Calculated properties

Calculations on Ba1 Ge2 Ir1 (Cmcm) with r2SCAN yield a Ba 5p electron count per atom (filled states) of 6.0, an occupied Ba 5p band centre relative to E_F of -13.12 eV, an Ir 5d electron count per atom (filled states) of 8.2, an occupied Ir 5d band centre relative to E_F of -2.60 eV, a Ge 4s electron count per atom (filled states) of 1.6 and an occupied Ge 4s band centre relative to E_F of -8.53 eV.
Calculations on Pd2 Sc3 Si4 (C2/m) with r2SCAN yield a C_abs/V of a small sphere in water (400–700 nm) of 16 μm²/μm³ and a C_abs/V of a small sphere in water (700–1350 nm) of 5.4 μm²/μm³.
With r2SCAN, we obtain for AcCuS2 (P21/c) a mean Bader charge on copper atoms of 0.40 e, a mean Bader charge on actinium atoms of 2.06 e and a mean Bader charge on sulfur atoms of -1.23 e.
Calculations on Co3 Ga2 Y1 (P6/mmm) with r2SCAN yield a nearest-neighbour Co–Co distance of 2.40 Å, a d_NN(Co–Ga) of 2.46 Å and a d_NN(Y–Co) of 2.82 Å.